Q: What does r2SCAN meta-GGA give for TiVO3 in P21/m?
A: The lattice parameter along the a axis is 4.717 Å, the b lattice parameter is 2.912 Å, the unit cell dimension c is 7.638 Å, the density ρ is 4.782 g/cm³, the mean nearest-neighbour (NN) spacing is 1.949 Å and the conventional unit cell angle β is 103.6 °.

Task: estimate the vdW-DF result for SnWS3Se in C2/m.
Answer: mean density of states in a window of roughly ±0.4 eV centred on EF 0.420 states/eV per atom